## ferroelectric orthorhombic HfO2, complex of Mg substituting for Hf and Mg substituting for Hf (Mg_Hf–Mg_Hf), charge -1, spin 1/2, about C1 symmetry, nucleus: O with 3 Hf at 2.12 to 2.21 Å and 1 Mg at 2.16 Å, 2.99 Å from the atom with the most spin
r2SCAN on HSE06 geometries results
remark: this charge is never the stable one; the electron may be partly the host's own
electric quadrupole interaction constant eQV_zz/h of O-17: 1.26 MHz
net spin within the atom's Voronoi cell: 0.031 electrons